Simulation summary

* an extra In atom in amorphous Ru46W28N26, relaxed from the largest voids, mean over sites: PBEsol on r2SCAN geometries (remark: the same calculation in r2SCAN missed its lab check; a learned potential made the glass; other atoms move most in some hops; an estimate, as the glass settled further at some sites; single hops understate the barrier to diffusion) saddle-point solution energy of the lowest-barrier hop vs. bulk In 3.02 eV